Compound & System & Functional & Remark & IR band intensity per simulation cell (sum over both field directions parallel to the surface) [km/mol] \\
\hline
Si(001)-2×1 with all other surface sites capped by H & band of the Si-Cl stretch of Cl bonded to Si (mixed with the motion of the slab's own bonds; one mode per cell) at the reacting site before the step Cl* + H* → HCl(g) (with both atoms from the first of two neighbouring top atoms that aren't dimerised (SiH-Cl and SiH-H); each site atom also has an outer H), cell area 2.4 nm² & DFT (PBEsol) & not checked against measurements; rough, from few k-points & 8.0 \\